Within TASK on r2SCAN geometries, Si3Ge:As (P-4m2, [As] = 7.5×10²⁰ cm⁻³, 2.08% of Si sites) (ordered alloy, periodic array of neutral dopants, site beside 2 Si and 2 Ge, at the undoped r2SCAN lattice, site symmetry mm2, no spin-orbit coupling) (remark: not checked against measurements; another form is close in energy, and other methods may prefer it) is found to have a cell volume times rms matrix element of the dopant potential between conduction states separated by 0.57 Å⁻¹ and lying 0.21 eV from the band edge of 19 eV Å³.
Within r2SCAN+rVV10, free-standing TiO2(001) (α-PbO2-type parent phase, Pbcn, No. 60, thickness of 2 cation layers) (pristine surface, indexed using lattice parameters 4.5, 5.5 and 4.9 Å) (remark: not checked against measurements; the film left that phase as it relaxed, and what it became depends on the search; these methods wrongly put other TiO2 phases below rutile) is found to have a formation energy from the bulk rutile polymorph (P42/mnm) of 1020.6 meV per cation.
Within r2SCAN+rVV10, OH adsorbed on amorphous Al2O3 with 7.2 F per nm² (coverage 0.90 per nm², intact) (remark: not checked against measurements; one small patch, and a learned potential made the glass; the surface is metastable, as it has a lower form) is found to have an adsorbate binding energy Eb (more negative = stronger binding) of -2.11 eV.
The reaction SiH3* → SiH2* + H* (decomposition of an adsorbed fragment; the group's H moves to a surface Si atom that is three or more bonds from its site, and its Si atom bonds to a surface Si atom that is two bonds from its site) at the two atoms of one dimer (Si-SiH3 and Si-H) on otherwise clean Si(001)-2×1, strained by −3.0% in its plane (2.22 nm² cell) was studied in r2SCAN+rVV10 (remark: a state with two lone dangling bonds may have a lower, spin-polarized form), where its product-state bond length of the newly formed H–Si bond equals 1.49 Å and its formed Si-Si bond length in the final state (FS) equals 2.39 Å.